DFT results

Pd5Au4Sn (space group P-4m2)
functional: DFT (r2SCAN)
net spin moment: 0.00 μ_B/atom